Computed values

At the r2SCAN, against HSE06's band edges level, H at an interstitial site (H$_{\mathrm{i}}$) in tetragonal beryllium telluride (space group P4$_{2}$/mnm, #136) shows a defect's donor level, below the conduction-band bottom of 1.90 eV, a defect's acceptor level, above the valence-band top of 0.76 eV, a defect's deepest level, from the nearer band edge of 0.76 eV and a formation energy of interstitial H⁺ at the valence-band top of 1.30 eV.